Simulation summary

trigonal ZrTaSe2Te2 (P-3m1), neutral interstitial tellurium, 24-atom host supercell
functional: rVV10
D(E) averaged from about 0.4 eV below to about 0.4 eV above EF: 0.463 states/eV per atom

rhombohedral MgMnC2O6 (R-3)
functional: hybrid DFT (HSE06)
theoretical maximum bandgap in the neighbourhood of the Fermi energy: 5.545 eV
theoretical E_gap (HOMO-LUMO): 5.545 eV
max. atomic spin moment ms: 4.510 Bohr magnetons

tetragonal MgYSc(100) surface (P4/nmm), 5.0 Å thin film
functional: v2-sregTM
D(E) averaged from about 0.2 eV below to about 0.2 eV above EF: 1.734 states/eV per atom

trigonal CsTlZn2Sb2 (P-3m1)
functional: vdW-DF3-opt1
theoretical band gap: 0.27 eV

Au3Sn4, slab cut parallel to the (100) plane, ~8 Å thick, indexed on the ordered crystal's axes, outermost Sn replaced by In
functional: DFT-PBEsol
work function Φ: 4.16 eV

Sc2GaAlN4 (I-4), neutral N interstitial, 32-atom cell, from the pure elements
functional: MACE-MPA-0 (machine-learned potential)
formation energy: 1.77 eV

orthorhombic Sr3AsSb (Pmmn), tellurium-on-arsenic substitution, 1 out of 6
functional: DFT (r2SCAN)
substitution energy E_sub: -0.13 eV

tetragonal Ag2CuSnSe4 (I-4), iron-on-copper substitution, 1 out of 4
functional: vdW-DF2
remark: doubtful: it includes the strain energy of another functional's geometry
substitution energy E_sub: -0.40 eV

1T-TiS2, barium-on-titanium substitution, x_Ba = 25%
functional: r²SCAN+D3(BJ)
ΔV_atom/V_atom: 16.20 %

Ga6AlBAs8 (Pm)
functional: DFT (r2SCAN)
length of lattice vector a: 6.828 angstrom
b-axis length: 3.935 angstrom
c-axis lattice parameter: 13.04 angstrom

rhombohedral Rb5CuSb2 (R-3m)
functional: hybrid DFT (HSE06)
bulk elastic modulus: 16 GPa

tetragonal InGaAsSb(110) surface (P4mm), 16.1 Å thin film
functional: DFT (r2SCAN)
work function Φ: 4.33 eV

MgPd6Ga8, slab cut parallel to the (10-11) plane, ~12 Å thick, indexed on the ordered crystal's axes, outermost Ga replaced by Al
functional: HSEsol
work function Φ: 4.49 eV

monoclinic Cu2CdIn2Se5(010) surface (Cm), 8.3 Å thin film
functional: WC
remark: doubtful: it includes the strain energy of another functional's geometry
specific surface energy: 0.47 J/m²

cubic TiNiCuAl (F-43m)
functional: DFT-PBEsol
D(E) averaged from about 0.2 eV below to about 0.2 eV above EF: 0.510 states/eV per atom
Fermi velocity averaged over the Fermi surface: 3.160 10⁵ m/s
Voigt–Reuss–Hill shear modulus: 67.89 GPa
Young's modulus (Voigt–Reuss–Hill average): 179.2 GPa
C11: 209.8 GPa
C12: 143.2 GPa

Pd2Te2SeS (P3m1)
functional: DFT (LDA)
D(E) averaged from about 0.2 eV below to about 0.2 eV above EF: 0.415 states/eV per atom

trigonal NiCu2(0001) surface (P-3m1), 6.1 Å thin film
functional: EAM (force field)
specific surface energy: 2.06 J/m²

monoclinic LaZnF5 (C2/c), neutral vacancy on the lanthanum sublattice, 28-atom host supercell
functional: r²SCAN+D3(BJ)
total spin magnetic moment of the cell: 3 Bohr magnetons
max. atomic spin moment ms: 0.353 Bohr magnetons

La2Se3 (P21/m), (001) surface, 8.4 Å film
functional: hybrid DFT (HSE06)
average nearest-neighbour interatomic distance: 2.860 angstrom
slab thickness d between the centres of the outermost atoms: 6.594 angstrom
minimum distance between any two atoms: 2.808 angstrom

rhombohedral ordered YP0.8Sb0.2 (R-3m)
functional: DFT-PBEsol
C33: 139.3 GPa
C44: 73.24 GPa
Poisson's ratio (Voigt–Reuss–Hill average): 0.245
longitudinal sound velocity vl (polycrystalline): 5.625 km s⁻¹
transverse wave speed cT in a polycrystalline solid: 3.268 km s⁻¹
Debye temperature from elastic constants: 378.7 K

tetragonal BaMn2Ge2(101) surface (I4/mmm), 7.7 Å thin film
functional: hybrid DFT (HSE06)
remark: doubtful
work function Φ: 3.47 eV

rhombohedral Ca4Mg3 (R-3)
functional: DFT (r2SCAN)
atomic volume: 32.9 Å^3/atom

monoclinic Sc2GaAl5N8 (Cm), neutral vacancy on the aluminum sublattice (site 4 of 4), 64-atom host supercell
functional: r²SCAN+D3(BJ)
total spin magnetic moment of the cell: 3 Bohr magnetons
max. atomic spin moment ms: 0.621 Bohr magnetons

Al3As2Sb (Pmn21)
functional: rVV10
remark: doubtful: it includes the strain energy of another functional's geometry
formation enthalpy: -0.35 eV/atom

rhombohedral Nb3W2Mo2 (R-3m)
functional: DFT (r2SCAN)
atomic volume: 16.5 Å^3/atom

tetragonal Sc2Cu2In(101) surface (P4/mbm), 12.3 Å thin film
functional: BEEF-vdW
D(E) averaged from about 0.2 eV below to about 0.2 eV above EF: 0.856 states/eV per atom

ZrSnO4 (I41/a)
functional: rigid-ion Morse (force field)
atomic volume: 11.3 Å^3/atom

monoclinic Y4CoNi3Sn2 (Cm)
functional: DFT (r2SCAN)
atomic volume: 20.1 Å^3/atom

tetragonal Ga6AlAs5Sb2 (I-4m2), neutral vacancy on the arsenic sublattice (site 3 of 3), 28-atom host supercell, chemical potentials taken from the elemental phases
functional: hybrid DFT (HSE06)
remark: doubtful: it includes the strain energy of another functional's geometry
formation energy: 3.37 eV

CaCo2SiGe (I4mm), neutral Ge vacancy, 25-atom cell
functional: DFT (r2SCAN)
mean outward relaxation of the nearest neighbours around the defect: -0.033 angstrom
largest displacement magnitude among host-lattice atoms: 0.138 angstrom

orthorhombic Ti7AgC8 (Fmmm), close dopant pair
functional: GFN1-xTB (tight binding)
defect–defect interaction energy (negative if attractive): 0.452 eV

monoclinic In5Sn2(001) surface (C2/m), 7.4 Å thin film
functional: DFT (r2SCAN)
theoretical band gap: 0.00 eV